Calculated properties

Q: What does r²SCAN give for LaMg5 (space group Cmmm)?
A: The interband contribution to ε2 at 3 eV is 9.4 and the interband contribution to ε2 at 5 eV is 3.2.

Q: What does r²SCAN give for LuCuAl (space group P-62m, no. 189)?
A: The interband contribution to ε2 at 3 eV is 14 and the interband contribution to ε2 at 5 eV is 6.4.

Q: What does r²SCAN give for WCr5 (space group Cmmm, no. 65)?
A: The interband contribution to ε2 at 0.5 eV is 16, the interband contribution to ε2 at 0.75 eV is 11, the interband contribution to ε2 at 1 eV is 15, the interband contribution to ε2 at 1.25 eV is 19, the interband contribution to ε2 at 1.5 eV is 24 and the interband contribution to ε2 at 2 eV is 34.

Task: estimate the r²SCAN result for NiCuGa (space group Cm, no. 8).
Answer: interband contribution to ε2 at 0.5 eV 56, interband contribution to ε2 at 0.75 eV 25, interband contribution to ε2 at 1 eV 15, interband contribution to ε2 at 1.25 eV 10, interband contribution to ε2 at 1.5 eV 11 and interband contribution to ε2 at 2 eV 9.9

Q: What does r²SCAN give for Cu7Ag (space group C2/m, no. 12)?
A: The interband contribution to ε2 at 0.5 eV is 10, the interband contribution to ε2 at 0.75 eV is 2.6, the interband contribution to ε2 at 1 eV is 1.0, the interband contribution to ε2 at 1.25 eV is 0.52, the interband contribution to ε2 at 1.5 eV is 0.34 and the interband contribution to ε2 at 2 eV is 7.0.

Q: What does r²SCAN give for HfFe4B2 (space group P42/mnm, no. 136)?
A: The interband contribution to ε2 at 3 eV is 14 and the interband contribution to ε2 at 5 eV is 8.1.

Task: estimate the r²SCAN result for NiAlAs (space group F-43m, no. 216).
Answer: interband contribution to ε2 at 3 eV 26 and interband contribution to ε2 at 5 eV 11

Q: What does r²SCAN give for Sc6Te2S (space group C2/m, no. 12)?
A: The interband contribution to ε2 at 3 eV is 8.2 and the interband contribution to ε2 at 5 eV is 7.4.

Q: What does r²SCAN give for Nb4NiSi (space group P4/mcc, no. 124)?
A: The interband contribution to ε2 at 3 eV is 18 and the interband contribution to ε2 at 5 eV is 10.

Q: What does r²SCAN give for α-yttrium?
A: The interband contribution to ε2 at 0.5 eV is 20, the interband contribution to ε2 at 0.75 eV is 27, the interband contribution to ε2 at 1 eV is 28, the interband contribution to ε2 at 1.25 eV is 23, the interband contribution to ε2 at 1.5 eV is 23 and the interband contribution to ε2 at 2 eV is 20.

Q: What does r²SCAN give for Sc3C2 (space group R-3c)?
A: The interband contribution to ε2 at 0.5 eV is 15, the interband contribution to ε2 at 0.75 eV is 7.8, the interband contribution to ε2 at 1 eV is 6.7, the interband contribution to ε2 at 1.25 eV is 10, the interband contribution to ε2 at 1.5 eV is 13 and the interband contribution to ε2 at 2 eV is 12.

Q: What does r²SCAN give for La2Pt6InB (space group R-3m, no. 166)?
A: The interband contribution to ε2 at 3 eV is 13 and the interband contribution to ε2 at 5 eV is 8.7.

Task: estimate the r²SCAN result for CaAl2 (space group Imma, no. 74).
Answer: interband contribution to ε2 at 0.5 eV 28, interband contribution to ε2 at 0.75 eV 33, interband contribution to ε2 at 1 eV 26, interband contribution to ε2 at 1.25 eV 27, interband contribution to ε2 at 1.5 eV 24 and interband contribution to ε2 at 2 eV 31

Q: What does r2SCAN+rVV10 give for BaPd2InSb (space group P4/nmm, no. 129)?
A: The interband contribution to ε2 at 0.5 eV is 62, the interband contribution to ε2 at 0.75 eV is 46, the interband contribution to ε2 at 1 eV is 39, the interband contribution to ε2 at 1.25 eV is 26, the interband contribution to ε2 at 1.5 eV is 21 and the interband contribution to ε2 at 2 eV is 11.

Q: What does r²SCAN give for Y3Zn2Ge4 (space group C2/m, no. 12)?
A: The interband contribution to ε2 at 3 eV is 18 and the interband contribution to ε2 at 5 eV is 9.2.

Task: estimate the r²SCAN result for AgZn4Al7 (space group P-3m1, no. 164).
Answer: interband contribution to ε2 at 0.5 eV 227, interband contribution to ε2 at 0.75 eV 146, interband contribution to ε2 at 1 eV 65, interband contribution to ε2 at 1.25 eV 41, interband contribution to ε2 at 1.5 eV 33 and interband contribution to ε2 at 2 eV 28